ordered Mg₀.₁₂₅Zn₀.₈₇₅Se (F-43m, cubic), tin-on-zinc substitution (Sn_{Zn}), ordered alloy, Wyckoff position 4b, coordinated by 4 Se at an average distance of 2.47 Å by DFT (r2SCAN) -> minimum Sn–Se interatomic distance in charge state +2 2.55 Å, off-center displacement of Sn (charge state +2) 0.02 Å
an N vacancy with added 2 H near the interface of Si3N4 on the polar faces of GaN, 1.4 Å into the amorphous Si3N4 from interface 2, the N face, (000-1), of GaN against Si3N4 by hybrid DFT (HSE06) (remark: one site in one model; the passivant doesn't stay bonded at the defect) -> total spin magnetic moment (q = +2) 1 Bohr magnetons, Hirshfeld spin population of the most spin-polarized atom, Si, charge state +2 0.46 Bohr magnetons
gaseous Pt(CO)3(py), name: tricarbonyl(pyridine)platinum by binary-encounter-Bethe (BEB) theory on Hartree-Fock orbitals with an ωB97M-V threshold (remark: not checked against measurements) -> total ionisation cross section σ_ion for 10 eV electrons 0.445 Å², total ionisation cross section σ_ion for 12 eV electrons 1.58 Å², total ionisation cross section σ_ion for 15 eV electrons 3.74 Å², total ionisation cross section σ_ion for 20 eV electrons 7.96 Å², total ionisation cross section σ_ion for 30 eV electrons 15.8 Å², total ionisation cross section σ_ion for 50 eV electrons 23.0 Å²
monoclinic Ga₂O₃, iridium-on-gallium substitution (Ir_{Ga}), ground-state structure at each charge state q by DD-r2SCAN (remark: the supercell may bias an open shell's anisotropy; not checked against measurements) -> lowest principal value of the force dipole tensor at defect charge q = +1, Fermi level at the top of the valence band (positive when it dilates the crystal) 2.0 eV, intermediate principal value of the force dipole tensor (elastic dipole, positive for dilation of the crystal) in the +1 charge state, EF at the valence band top 4.1 eV, largest principal value of the elastic dipole tensor in charge state +1 with the Fermi level at the VBM (positive for lattice expansion) 5.2 eV
a single Co adatom on Mg(0001) by DFT-PBEsol (remark: the same calculation in r2SCAN+rVV10 missed its lab check on barriers) -> minimum activation energy for surface diffusion by hopping 0.022 eV, Ea for exchange with a surface atom 0.123 eV
GaAs (F-43m) at a substitutional Hf doping level of 3.4×10²⁰ cm⁻³ (Ga-site dopant fraction x = 1.56%), periodic dopants in the neutral charge state, lattice vectors of the r2SCAN-relaxed undoped host, spin-orbit effects omitted by DFT (r2SCAN) (remark: not checked against measurements; the sampled k-points may miss some valleys; dopant states pin the Fermi level, so the carrier count is an estimate) -> penetration of the Fermi level into the conduction band 0.315 eV
amorphous In-Zn-O with In:Zn = 2:1, O atom (bonded to 3 In and 1 Zn; 2.90 Å from the defect) at an O vacancy (charge 0; the missing O was bonded to 3 In; nearest metals In at 1.7 Å, In at 2.3 Å, In at 2.5 Å, In at 3.0 Å and In at 3.2 Å) by DFT (r2SCAN) (remark: such values missed their lab check; a learned potential made the glass; the structure isn't a minimum in HSE06) -> ¹⁷O C_Q 3.11 MHz, quadrupole asymmetry parameter η 0.85
Mo (Im-3m, cubic), kink in the step along [-111] on the (211) surface, unreconstructed kinked (15 7 10) surface with 11.6 Å terraces and a kink every 8.1 Å, mean over Mo sites with CN = 10 (r_cut = 3.25 Å) by DFT-PBEsol -> outward relaxation perpendicular to the vicinal surface relative to the bulk-terminated position -0.10 Å, average bond length change relative to bulk -1.8 %, centroid of the occupied d-projected DOS with respect to EF -2.40 eV
wurtzite ZnO with Ca on 25% of the cation sites, (0001) film at 0% biaxial strain, one quasi-random Zn36Ca12O48 cell, uniform polarization reversal through the layered hexagonal structure by HSE06 on r2SCAN+rVV10 geometries -> theoretical energy gap (at the transition state) 3.47 eV
an O vacancy in amorphous In-Al-Zn oxide (In:Al:Zn = 3:1:2) by HSE06 (relaxed in HSE06) (remark: a learned potential made the glass; not checked against measurements) -> SD over sites of the lowest one-hop vacancy diffusion barrier, charge state +2 0.23 eV
cleavage of the Ge-Ge linkage in the Ge cluster model GeH(OH)₂-GeH₃ by aqueous F⁻ together with NH₄⁺, 3 extra explicit H2O, [preassociated etchant] = 1 M, direct route, no adduct by ωB97M-V/SMD//B3LYP-D4 (remark: this method missed its lab check; ωB97M-V's barriers for Ge and SiGe are far above those from measured etch rates) -> effective activation Gibbs energy at 25 °C (maximum rise above the lowest preceding minimum, reactants included) 125.0 kJ/mol, log10 of the Eyring rate constant per bond (s⁻¹) at 25 °C and 1 M preassociated etchant -9.1
AlN, germanium–hafnium defect pair (Ge_{Al}–Hf_{Al}), ground-state structure at each charge state q by hybrid DFT (HSE06) (remark: not checked against measurements) -> relaxation volume at charge -1, Fermi level at the top of the valence band 15.6 Å³, ΔV_rel (q = -1, EF = EC) 8.6 Å³, strain derivative of the defect formation energy, dE_f/dε, for biaxial tension in the (001) plane, q = -1, EF at the VBM -383 meV/%, lowest slope of formation energy vs. tensile strain among defect orientations, uniaxial stress along [100], charge -1, Fermi level at the valence band maximum -137 meV/%, formation energy change per unit tensile strain under [100] uniaxial stress, highest value over orientations, q = -1, EF at the valence band maximum -135 meV/%
the gas-phase abstraction MoH2(EtCp)2 + OH → MoH2(cyclo[C(CH2CH2)CHCHCHCH])(EtCp) + H2O by PBE0-D3(BJ)//ωB97X-D3(BJ) (remark: the same calculation in ωB97M-V missed its lab check on activation energies) -> enthalpy barrier at 298 K with respect to the free reactants on the doublet potential energy surface -10.8 kJ/mol
wurtzite-structure ZnO with 4.17% cation-site occupancy by germanium and 4.17% charge-compensating metal-site vacancies, zero external stress, single Zn₄₄Ge₂O₄₈ SQS cell, concerted ferroelectric switching via layered hexagonal geometry by HSE06 on r2SCAN+rVV10 geometries (remark: not checked against measurements) -> ferroelectric switching barrier 102.5 meV per formula unit
gaseous SiHF, name: fluorosilylene by binary-encounter-Bethe (BEB) theory on G0W0 levels//ωB97X-D3(BJ) (remark: not checked against measurements) -> electron energy at the peak of the ionisation cross section 74 eV
the aqueous cleavage of the Si-N bond of Si(OSiH3)2(NH2)-NHSiH3 (a cluster model of silicon oxynitride) by HF with HCl, 3 further explicit waters, etchant at 1 mol/L, its parts already together, associative path by ωB97M-V/SMD//B3LYP-D4 (remark: this method missed its lab check; probably overstates the barrier, as another protonated group would leave first; another path, with a much lower barrier, may be taken instead; ωB97M-V's Si-N barriers are far below those from measured etch rates) -> ΔG‡ component at 25 °C from the electronic energy in vacuum 64.7 kJ/mol, solvation part of ΔG_act (continuum model, T = 25 °C) -14.1 kJ/mol, ΔZPE term of the free-energy barrier ΔG‡ at 25 °C -11.6 kJ/mol, thermal enthalpy part of the Gibbs energy barrier at 25 °C 2.5 kJ/mol, contribution of the entropy of activation to ΔG‡ at 25 °C (−TΔS‡) -7.7 kJ/mol
the reaction SiHCl3* → SiCl3* + H* on Si-terminated MnP-type RhSi(011) (axes b < a < c) precovered with 7.6 Cl per nm², 1.58 nm² cell by RPBE//rev-vdW-DF2 (remark: the layer rearranges into a higher form than its reference, and a lower one may exist; the reactant is unbound in this method, so this means little) -> activation energy from the adsorbed reactant 2.61 eV
TaB₂ (P6/mmm, hexagonal), F trapped at a vacancy of B, F in 1-fold B coordination by RPBE on rescaled r2SCAN geometries (remark: not checked against measurements; the real crystal is probably full of vacancies, unlike this ideal one) -> Eb of interstitial F to the vacancy (no ZPE, Eb > 0 for attraction) 1.78 eV, energy released when the vacancy captures an interstitial F atom (positive if exothermic, with r²SCAN zero-point correction) 1.78 eV
reaction TiCpCl3* → Ti(cyclo[CCHCHCHCH])Cl3* + H* on Al-terminated Al3Ti(110) precovered with 8.6 Cl per nm², lateral cell area: 1.4 nm² by harmonic transition-state theory on optB88-vdW//rev-vdW-DF2 (remark: the same calculation in rev-vdW-DF2 missed its lab check on clean surfaces' barriers; the surface itself rearranges; the layer rearranges into a higher form than its reference, and a lower one may exist; may include a further rebuilding of the surface; the layer is metastable; may be too fast, as any rise to the separated fragments isn't counted) -> log10 of the probability of reaction per impinging gas molecule at 300 °C, provided the layer does not block it -16.7
gas-phase dissociative electron attachment e⁻ + TeMe(NHtBu) → Te(NHtBu)⁻ + CH3 by B2GP-PLYP-D3(BJ)//ωB97X-D3(BJ) (remark: not checked against measurements) -> thermochemical threshold at 0 K 0.55 eV
hydroxylated α-Al2O3(0001), with 15.3 bridging OH per nm², reaction O-H* + O-Si(OH)3* → (O)2Si(OH)2* + H2O (condensation; following O-H* + SiCl4 → O-SiCl3* + HCl and then O-SiCl3* + H2O → O-SiCl2(OH)* + HCl and then O-SiCl2(OH)* + H2O → O-SiCl(OH)2* + HCl and then O-SiCl(OH)2* + H2O → O-Si(OH)3* + HCl; the grafted Si is bonded to one O of the surface), 1.37 nm² cell by transition-state theory on RPBE//r2SCAN+rVV10 (remark: not checked against measurements) -> log₁₀ k at 100 °C (barrier crossing, k in s⁻¹) -3.1, log₁₀ k at 200 °C (barrier crossing, k in s⁻¹) 0.3, log₁₀ k at 300 °C (barrier crossing, k in s⁻¹) 2.5, log₁₀ k at 400 °C (barrier crossing, k in s⁻¹) 4.1
H₃PO₄-assisted hydrolysis of the Si–N bond of SiF₂-NH in the SiF₂NH(SiH₂NH) ring (a silicon nitride cluster model) in aqueous solution, 3 additional explicit water molecules, 1 M etchant, associative mechanism by ωB97M-V/C-PCM//B3LYP-D4 (remark: this method missed its lab check; the change with temperature is unreliable; another path, with a much lower barrier, may be taken instead; ωB97M-V's Si-N barriers are far below those from measured etch rates) -> log₁₀(k_TST/s⁻¹) per bond (80 °C, [etchant] = 1 M) 3.6, log₁₀(k_TST/s⁻¹) per bond (160 °C, [etchant] = 1 M) 3.1
GaN, cadmium–fluorine defect pair (Cd_{Ga}–Fᵢ), charge -1, C1 but nearly Cs symmetry, local vibrational mode: the 2nd highest of 8, mostly of atoms other than the defect's F by DFT (r2SCAN) -> modal KE fraction (N neighbour, 2.33 Å from defect F) 0.79, fractional contribution of the defect's fluorine atom to the kinetic energy of the mode 0.06, modal KE fraction (N neighbour, 2.27 Å from defect F) 0.03
Al₆Re (Cmcm, orthorhombic), rearranged defect that replaces one Al with Cl by r2SCAN + defect scattering theory (remark: not checked against measurements; only the initial slope, as a whole at.% may add far less; less reliable, as a host atom has left its site) -> orientationally averaged specific residual resistivity (dilute limit) 66.6 μΩ cm per at.%, a-axis residual resistivity per atomic percent in the dilute limit 107 μΩ cm per at.%, residual resistivity increase per at.% of defects along [010], dilute limit 47.0 μΩ cm per at.%, c-axis residual resistivity per atomic percent in the dilute limit 45.4 μΩ cm per at.%